Computed values

Within PBEsol+D3, PbSi2C3 (No. 156) (at 6 GPa) (remark: without LO-TO splitting) is found to have a maximum zone-center phonon frequency (no LO-TO splitting) of 914 cm⁻¹.
Within PBEsol, SnSi3 (No. 160) (+4.5% biaxial strain in the (0001) plane) is found to have a strain perpendicular to the (0001) plane of -1.916 %.
NiAs-type molybdenum mononitride was studied in SCAN, where its DOS within ~0.2 eV of EF equals 0.834 states/eV per atom and its Fermi-surface average of vF equals 3.469 10⁵ m/s.
Within PBEsol, GaYInScN4 (No. 10) (-0.8% uniaxial strain along [100]) (remark: doubtful: the gap is so narrow that the bands may be inverted) is found to have an electron effective mass m* of 0.07 m0.